Computed values

crystal	space group	case	functional	theoretical energy gap [eV]
Mg₃SSe₂	#71	-2% biaxial strain in the (001) plane	hybrid DFT (HSE06)	2.7
Zn₂SSe	#156	+0.75% uniaxial strain along [0001]	hybrid DFT (HSE06)	2.6
YRuGeSi2	Fmm2	-	hybrid DFT (HSE06)	0.0
Li₃ScAs₂	#164	on the lattice of Li3YAs2	optB88-vdW	0.0